Simulation summary

HSE predicts that BiGa2S4 (P4/nnc, tetragonal) has a high-frequency dielectric constant of 6.16, a refractive index of 2.48, a refractive index anisotropy (Δn) of 0.031, a reflectance R (hν < E_g) of 0.181 and an α_el of 26.4 Å³ per formula unit.

r²SCAN predicts that Ti2Pt2AlSb (I-42d, tetragonal) has a high-frequency dielectric constant of 18.3, an ionic dielectric constant ε_ion of 5.58, a refractive index of 4.27, a refractive index anisotropy (Δn) of 0.011, a reflectance R (hν < E_g) of 0.385 and an α_el of 23.0 Å³ per formula unit.

HSE predicts that LaGaF6 (Fm-3m) has a high-frequency dielectric constant of 1.92, a refractive index of 1.39, a refractive index anisotropy (Δn) of 0.000, a reflectance R (hν < E_g) of 0.026 and an α_el of 8.42 Å³ per formula unit.

HSE gives C4H12Cu3Mo2N2O10 (P-1, triclinic) a high-frequency dielectric constant of 3.48, a refractive index of 1.87, a refractive index anisotropy (Δn) of 0.084, a reflectance R (hν < E_g) of 0.091 and an α_el of 31.6 Å³ per formula unit.

HSE predicts that BaSr2CrO5 (I4/mcm, tetragonal) has a high-frequency dielectric constant of 3.76, a refractive index of 1.94, a refractive index anisotropy (Δn) of 0.081, a reflectance R (hν < E_g) of 0.102 and an α_el of 15.9 Å³ per formula unit.

r²SCAN gives Ba2PtH6 (Cmce, orthorhombic) a high-frequency dielectric constant of 5.71, an ionic dielectric constant ε_ion of 8.01, a refractive index of 2.39, a refractive index anisotropy (Δn) of 0.356, a reflectance R (hν < E_g) of 0.168 and an α_el of 19.0 Å³ per formula unit.

r2SCAN and r2SCAN+rVV10 predicts that SrAg2(CO3)2 (P-3, trigonal) has a high-frequency dielectric constant of 3.04, an ionic dielectric constant ε_ion of 3.86, a refractive index of 1.74, a refractive index anisotropy (Δn) of 0.146, a reflectance R (hν < E_g) of 0.074 and an α_el of 14.8 Å³ per formula unit.

HSE gives CuZnPtO4 (Imma) a high-frequency dielectric constant of 5.06, a refractive index of 2.25, a refractive index anisotropy (Δn) of 0.284, a reflectance R (hν < E_g) of 0.148 and an α_el of 10.7 Å³ per formula unit.

HSE gives Ba2NdSbO6 (Fm-3m) a high-frequency dielectric constant of 3.83, a refractive index of 1.96, a refractive index anisotropy (Δn) of 0.000, a reflectance R (hν < E_g) of 0.105 and an α_el of 18.4 Å³ per formula unit.

HSE gives rhombohedral KNbO3 (R3m, rhombohedral) a high-frequency dielectric constant of 4.53, a refractive index of 2.13, a refractive index anisotropy (Δn) of 0.093, a reflectance R (hν < E_g) of 0.130 and an α_el of 8.39 Å³ per formula unit. Experimentally, KNbO3 (Amm2) has an electronic permittivity of 4.69 and a refractive index of 2.33 (at 633 nm). Experimentally, KNbO3 (orthorhombic, Amm2) has a size of the birefringence of 0.1789 (single crystal, at 532 nm).

HSE gives AgInF4 (Cmmm, orthorhombic) a high-frequency dielectric constant of 2.33, a refractive index of 1.53, a refractive index anisotropy (Δn) of 0.073, a reflectance R (hν < E_g) of 0.043 and an α_el of 7.08 Å³ per formula unit.

r2SCAN and r2SCAN+rVV10 predicts that TlDyTe2 (R-3m, rhombohedral) has a high-frequency dielectric constant of 9.03, an ionic dielectric constant ε_ion of 11.4, a refractive index of 3.00, a refractive index anisotropy (Δn) of 0.086, a reflectance R (hν < E_g) of 0.251 and an α_el of 23.6 Å³ per formula unit.

r2SCAN+U and HSE06 gives Ba2SmMoO6 (P-1) a high-frequency dielectric constant of 4.60, an ionic dielectric constant ε_ion of 32.5, a refractive index of 2.14, a refractive index anisotropy (Δn) of 0.032, a reflectance R (hν < E_g) of 0.132 and an α_el of 20.0 Å³ per formula unit.

r²SCAN gives Mg2CdZnO4 (I-42m, tetragonal) a high-frequency dielectric constant of 3.69, an ionic dielectric constant ε_ion of 3.69, a refractive index of 1.92, a refractive index anisotropy (Δn) of 0.026, a reflectance R (hν < E_g) of 0.099 and an α_el of 11.5 Å³ per formula unit.

HSE gives SmOF (R-3m, rhombohedral) a high-frequency dielectric constant of 3.19, a refractive index of 1.79, a refractive index anisotropy (Δn) of 0.062, a reflectance R (hν < E_g) of 0.079 and an α_el of 4.28 Å³ per formula unit. As measured, SmOF (phase not stated) has a refractive index of 1.82 (at 589 nm).

r²SCAN predicts that K3BeF5 (I4/mcm, tetragonal) has a high-frequency dielectric constant of 1.95, an ionic dielectric constant ε_ion of 4.29, a refractive index of 1.40, a refractive index anisotropy (Δn) of 0.001, a reflectance R (hν < E_g) of 0.027 and an α_el of 7.72 Å³ per formula unit.

HSE gives MgGaAlSe4 (I-4, tetragonal) a high-frequency dielectric constant of 5.33, a refractive index of 2.31, a refractive index anisotropy (Δn) of 0.047, a reflectance R (hν < E_g) of 0.156 and an α_el of 24.8 Å³ per formula unit.

r²SCAN gives LiGaW2O8 (P2/c) a high-frequency dielectric constant of 4.40, an ionic dielectric constant ε_ion of 12.5, a refractive index of 2.10, a refractive index anisotropy (Δn) of 0.256, a reflectance R (hν < E_g) of 0.125 and an α_el of 16.3 Å³ per formula unit.

r2SCAN+U and HSE06 gives Cs4Ni3F10 (Cmce, orthorhombic) a high-frequency dielectric constant of 2.33, an ionic dielectric constant ε_ion of 4.39, a refractive index of 1.53, a refractive index anisotropy (Δn) of 0.001, a reflectance R (hν < E_g) of 0.043 and an α_el of 22.4 Å³ per formula unit.

r2SCAN and r2SCAN+rVV10 predicts that In7GaP8 (F-43m, cubic) has a high-frequency dielectric constant of 9.66, an ionic dielectric constant ε_ion of 2.83, a refractive index of 3.11, a refractive index anisotropy (Δn) of 0.000, a reflectance R (hν < E_g) of 0.263 and an α_el of 70.3 Å³ per formula unit.

r2SCAN+U and HSE06 gives MgNiP4O12 (C2/c, monoclinic) a high-frequency dielectric constant of 2.57, an ionic dielectric constant ε_ion of 2.79, a refractive index of 1.60, a refractive index anisotropy (Δn) of 0.018, a reflectance R (hν < E_g) of 0.054 and an α_el of 17.2 Å³ per formula unit.

HSE gives GdSI (Pmmn, orthorhombic) a high-frequency dielectric constant of 4.42, a refractive index of 2.10, a refractive index anisotropy (Δn) of 0.203, a reflectance R (hν < E_g) of 0.126 and an α_el of 13.3 Å³ per formula unit.

r2SCAN and r2SCAN+rVV10 gives Cd2TeS (P3m1, trigonal) a high-frequency dielectric constant of 6.68, an ionic dielectric constant ε_ion of 3.50, a refractive index of 2.58, a refractive index anisotropy (Δn) of 0.000, a reflectance R (hν < E_g) of 0.195 and an α_el of 18.5 Å³ per formula unit.

r2SCAN and r2SCAN+rVV10 gives Sr6TeSe3S2 (C2/m, monoclinic) a high-frequency dielectric constant of 4.72, an ionic dielectric constant ε_ion of 6.06, a refractive index of 2.17, a refractive index anisotropy (Δn) of 0.008, a reflectance R (hν < E_g) of 0.137 and an α_el of 48.3 Å³ per formula unit.